First-principles data

Formula  Symmetry  Case  Functional  Result
AlB3P4  P-43m  -  GFN1-xTB (tight binding)  ν_VRH 0.243; hardness (Vickers, empirical estimate) 11.56 GPa; longitudinal sound speed in the polycrystalline material 9.226 km s⁻¹; transverse sound velocity vt of the polycrystalline aggregate 5.372 km s⁻¹; ΘD (elastic) 730.4 K
O₆SnSr₂Zr  Fm-3m  with the lattice vectors of Ba₂ZrSnO₆  GGA-PBEsol  ν_VRH 0.244; longitudinal sound speed in the polycrystalline material 6.641 km s⁻¹; transverse sound velocity vt of the polycrystalline aggregate 3.863 km s⁻¹; ΘD (elastic) 525.6 K